First-principles data

rev-vdW-DF2 run on OC(O)CFO/Ir(100) finished: shortest bond from adsorbate O to surface Ir = 2.07 Å, longest O-C bond length within the adsorbate = 1.27 Å, C-C bond length within the adsorbate = 1.53 Å, C-F bond length within the adsorbate = 1.35 Å